Simulation summary

MgSn2O5 [Cmc21], neutral Sn vacancy (site 2 of 2), 32-atom cell, from the pure elements; DFT-r2SCAN; formation enthalpy: 8.43 eV
Ca3Al2P4 [C2/c, No. 15], point defect As(P) (6-fold site), substitution level 1/16; r2SCAN+rVV10; substitution energy: 0.22 eV